Calculated properties

Q: What does r²SCAN+rVV10 give for LaS (100) with a Co2Si (001) overlayer?
A: The work of interfacial separation is 2.31 J/m^2, the minimum interfacial distance is 2.26 Å and the work function of Co2Si minus that of LaS is 2.73 eV.

Task: estimate the r²SCAN+rVV10 with HSE06 band edges result for La2O2Te (102) on Ge (100), coincidence cell 2.
Answer: valence band offset ΔEv (positive if lower in Ge) -1.23 eV and conduction band offset ΔEc (positive if lower in Ge) 0.715 eV